Calculated properties

compound & symmetry & case & method & V/N [Å3/atom] \\
\hline
Zr$_{2}$TiN$_{3}$ & C2/m & -0.8% [010] uniaxial strain & PBE & 11.3 \\